Simulation summary

r²SCAN+rVV10 predicts that cubic Na2Te (110) (Fm-3m, cubic) (outermost layer a half layer of Na2Te, subsurface Na2Te, from the bulk band edges) has a CBM depth below vacuum of 2.23 eV.
HSE06 hybrid DFT gives tetragonal F6Mn4O (100) (P4_2/nmc, tetragonal) (outermost layer 2 F, subsurface 2 Mn, from the bulk band edges) a CBM depth below vacuum of 1.99 eV.